Compound  Symmetry  Theory  Result  experiment
ordered Zr0.5Ti1.5As  I4mm, tetragonal  r2SCAN meta-GGA  unscreened plasma frequency 3.49 eV; root-mean-square Fermi velocity 3.97 ×10⁵ m/s; product of resistivity and mean free path 16.6 ×10⁻¹⁶ Ω m²; lowest Drude plasma frequency 2.03 eV; highest plasma frequency ωp in any direction 4.02 eV; resistivity × MFP along the best axis 12.7 ×10⁻¹⁶ Ω m²  -
Zn6TiMg2  P6/mmm, hexagonal  r2SCAN meta-GGA  ε2 at 3 eV excluding the intraband (Drude) term 15; ε2 at 5 eV excluding the intraband (Drude) term 4.3  -
CdK2Br3Cl  Immm, orthorhombic  HSE06 hybrid DFT  calculated band-gap energy 3.82 eV  -
NiCa2SrBa  P4/mmm, tetragonal  r2SCAN meta-GGA  d ln μ/d ln V of the magnetic moment μ 0.78; modulus of hydrostatic compression 20.5 GPa  -
Cu5LaSi3  Cmcm, orthorhombic  r2SCAN meta-GGA  width of the hyperbolic region 0.00 eV; average interband dielectric loss factor ε″ over the 800–2500 nm band 40  -
ZnAg2I4  Pmn2_1, orthorhombic  r2SCAN+rVV10 shifted to the HSE06 gap  refractive index na at 589 nm 2.20; n (E ∥ b, λ = 589 nm) 2.22; refractive index n in the crystallographic c direction at λ = 589 nm 2.24  -
Sc5SnGe2  I4/mcm  r2SCAN meta-GGA  3d-projected electron count per Sc site in the occupied bands 1.8; centroid of the occupied Sc 3d PDOS (EF = 0) -1.67 eV; 5s-projected electron count per Sn site in the occupied bands 1.4; centroid of the occupied Sn 5s PDOS (EF = 0) -7.84 eV; 5p-projected electron count per Sn site in the occupied bands 3.5; centroid of the occupied Sn 5p PDOS (EF = 0) -2.42 eV  -
ZnAu2Mg2  Immm, orthorhombic  r2SCAN meta-GGA  density of states at the Fermi level with spin-orbit coupling 0.34 per eV per atom  -
Bi2PdSe4O12  P2_1/c, monoclinic  r2SCAN meta-GGA  average Bader volume of Bi 17.1 Å³; average Bader volume of Pd 20.6 Å³; average Bader volume of Se 17.8 Å³; average Bader volume of O 14.2 Å³  -
Al2Pt7Ba3  R-3m, rhombohedral  r2SCAN meta-GGA  DOS at EF 0.37 per eV per atom  -
MgCo4P8O28  P1, triclinic  r2SCAN+U  average Bader volume of Mg 5.4 Å³; average Bader volume of Co 7.3 Å³; average Bader volume of P 2.8 Å³; average Bader volume of O 14.4 Å³  -
NbPtCu4  F-43m  r2SCAN meta-GGA  electric field gradient (EFG) Vzz at niobium nuclei 0.00 ×10²¹ V/m²; electric field gradient (EFG) Vzz at platinum nuclei 0.00 ×10²¹ V/m²; electric field gradient (EFG) Vzz at copper nuclei -4.28 ×10²¹ V/m²; copper electric field gradient (EFG) asymmetry parameter 0.00; magnitude of e²qQ/h at the Cu site 22.7 MHz; max. NQR freq. (Cu) 11.4 MHz  -
Y2Se3O9  P6_3/m, hexagonal  r2SCAN meta-GGA  me* 1.40 m_e  -
Sc4SiC2S  P-6m2, hexagonal  r2SCAN meta-GGA  3p-projected electron count per S site in the occupied bands 4.8; centroid of the occupied S 3p PDOS (EF = 0) -3.72 eV  -
La2Ir2Al  C2/c  r2SCAN meta-GGA  resistivity × MFP, worst axis 38.7 ×10⁻¹⁶ Ω m²  -
Nb2Sr6O11  P1, triclinic  r2SCAN meta-GGA  hole effective mass mh* at 4° from [010] 3.9 m_e; effective mass of holes at 7° to the bc-plane normal 9.7 m_e  -
Bi2InMg2  P2_1/m, monoclinic  r2SCAN+rVV10  reflectance at a wavelength of 450 nm 60 %; reflectance at a wavelength of 550 nm 57 %; reflectance at a wavelength of 633 nm 55 %; reflectance at a wavelength of 650 nm 55 %  -
Ag2PdMg  P4/mmm, tetragonal  r2SCAN meta-GGA  bulk modulus K 108 GPa  -
C7H7N2O8Pr  P-1, triclinic  r2SCAN+rVV10  elastic stiffness constant C24 2.8 GPa; elastic stiffness constant C25 10.6 GPa; elastic stiffness constant C26 -8.3 GPa; elastic stiffness constant C34 -3.5 GPa; elastic stiffness constant C35 5.9 GPa; elastic stiffness constant C36 -4.5 GPa  -
ZnAu3Cu6  P2_1/m, monoclinic  r2SCAN meta-GGA  volume 13.6 Å³ per atom  -
MnSeO3  Pnma, orthorhombic  r2SCAN+U  formation enthalpy -1.44 eV atom⁻¹  MnSeO3 (amorphous): formation enthalpy -165.9 kcal/mol (298 K, solution calorimetry)
Ni13Co16  I-43m, cubic  r2SCAN meta-GGA  minimum Co–Co interatomic distance 2.20 Å; shortest Co–Ni bond length 2.30 Å  -
Al5RhSr  P4/mmm, tetragonal  r2SCAN meta-GGA  reflectance dip wavelength 700 nm; R at the reflectance dip 55 %  -
BiGa5Zn  P4/mmm, tetragonal  r2SCAN meta-GGA  Zn 3d projected DOS at the Fermi level (states/eV per Zn atom) 0.013; Ga 4s projected DOS at the Fermi level (states/eV per Ga atom) 0.12; Ga 4p projected DOS at the Fermi level (states/eV per Ga atom) 0.23; Bi 6s projected DOS at the Fermi level (states/eV per Bi atom) 0.032; Bi 6p projected DOS at the Fermi level (states/eV per Bi atom) 0.56  -
Ce2LaLi3S6  C2/m, monoclinic  r2SCAN meta-GGA  shortest Li–S bond length 2.76 Å; shortest Ce–S bond length 2.85 Å; shortest La–S bond length 2.88 Å  -
In2Sc6CN  Fm-3m, cubic  r2SCAN meta-GGA  elastic stiffness constant C11 226 GPa; elastic stiffness constant C12 49.8 GPa; elastic stiffness constant C44 90.2 GPa  -
Pu2LiRb3O9  P-3m1, trigonal  r2SCAN meta-GGA  me* 4.00 m_e  -
C28H28CuN14  P-1, triclinic  r2SCAN+rVV10  3d-projected electron count per Cu site in the occupied bands 9.3; centre of gravity of the occupied Cu 3d states with respect to the top of the valence band -2.44 eV; 2p-projected electron count per C site in the occupied bands 2.8; centre of gravity of the occupied C 2p states with respect to the top of the valence band -5.88 eV; 2p-projected electron count per N site in the occupied bands 3.3; centre of gravity of the occupied N 2p states with respect to the top of the valence band -5.03 eV  -
ZnRbI3  Cmc2_1, orthorhombic  r2SCAN+rVV10 shifted to the HSE06 gap  refractive index na at 589 nm 2.05; n (E ∥ b, λ = 589 nm) 1.97; refractive index n in the crystallographic c direction at λ = 589 nm 1.98  -
Sn2Au4MgSr  R-3m, rhombohedral  r2SCAN meta-GGA  volume 22.4 Å³ per atom  -
Hg2Cs2Te2S  C2/m, monoclinic  HSE06 hybrid DFT  calculated direct band gap 1.61 eV; bandgap calculated with spin–orbit coupling (SOC) 1.09 eV; calculated direct band gap with SOC 1.45 eV  -
GaZnAg6  P-1, triclinic  r2SCAN meta-GGA  DOS at EF 0.37 per eV per atom  -